- first transition state in the aqueous cleavage of the Ge-N bond of Ge(OH)3-NHGeH3 (a cluster model of germanium oxynitride) by HF2⁻, 3 further explicit waters, etchant at 1 mol/L, associative path; at this point: Ge-F forms: B3LYP-D4/C-PCM length of the Ge–N bond to the leaving group 1.918 Å, imaginary-mode frequency νi (magnitude) 117 cm^-1, interatomic distance r(Ge-F) for the developing bond 2.478 Å, ∠(forming bond, bond to LG) 74 degrees